| Crystal | Symmetry | System | Functional | Result |
|---|---|---|---|---|
| CuSi2P3 | Imm2 | (100) surface | r²SCAN | surface energy per unit area 1.08 J/m2 |
| RbInO2 | C2/c | - | r²SCAN | average volume per atom 29.2 Å³/atom |
| Ag2HgI4 (001) | P2/m | - | r2SCAN+rVV10 | valence band maximum below the vacuum level 5.62 eV |
| Bi12TaO20 | I23 | - | r2SCAN+rVV10 | magnetic moment per atom 0.00 μB/atom |
| Ti2ZnAl | P4/mmm | - | GGA-PBEsol | average volume per atom 15.3 Å³/atom |
| Ta3Ru8Al5 | Pm-3m | - | r²SCAN | shear modulus G 134 GPa; modulus of elasticity in tension 341 GPa |
| SrSn2O3 | Pcca | - | r2SCAN+rVV10 | formation enthalpy -2.00 eV per atom |
| rocksalt MgTe | - | - | r²SCAN | magnetic moment per atom 0.00 μB/atom |
| Pt19Ag6Au5B4 | Cm | - | r²SCAN | average volume per atom 15.1 Å³/atom |
| Sc8InSe6S6 | C2/m | - | r²SCAN | shear modulus G 36 GPa; modulus of elasticity in tension 87 GPa |
| KReN2 | Cmce | - | r2SCAN+rVV10 | formation enthalpy -0.31 eV per atom |
| MnGaSbO6 | P42nm | - | r2SCAN+U | shear modulus G 120 GPa; modulus of elasticity in tension 305 GPa |
| Sn(CN2)2 | Pbcn | - | r²SCAN | formation enthalpy 0.14 eV per atom |
| Cs2KCa2F7 | I4/mmm | - | r2SCAN+rVV10 | bulk elastic modulus 45 GPa |
| Zr3Ru12AlC4 | Cmmm | - | r²SCAN | shear modulus G 165 GPa; modulus of elasticity in tension 413 GPa |
| NaSrScMoO6 | Pc | - | r²SCAN | bulk elastic modulus 142 GPa |
| ScFe4Co3 | P4/mmm | - | r²SCAN | bulk elastic modulus 156 GPa |
| TiSn4O6 | P-421c | - | r²SCAN | formation enthalpy -1.89 eV per atom |
| Cs3AgCu2Te2S | Cmcm | - | r2SCANh | computed VBM–CBM gap 2.57 eV |
| Zr4N | Cmce | - | r²SCAN | average volume per atom 19.5 Å³/atom |
| YWB4 | Pbam | - | r²SCAN | shear modulus G 206 GPa; modulus of elasticity in tension 475 GPa |
| orthorhombic Zr3N4 (100) | - | - | r²SCAN | surface energy per unit area 1.76 J/m2 |
| LiCaN (201) | Pnma | - | r²SCAN | surface energy per unit area 0.89 J/m2 |
| Ca3MnN3 | C2/m | - | r²SCAN | max. atomic moment 1.77 Bohr magnetons; magnetization 0.00 T |